{"formula": "Sc4CoPd2", "sg": "R-3m, No. 166", "xc": "r²SCAN", "mean Bader effective charge QB of Sc [e]": 1.49, "mean Bader effective charge QB of Co [e]": -1.31, "mean Bader effective charge QB of Pd [e]": -2.32}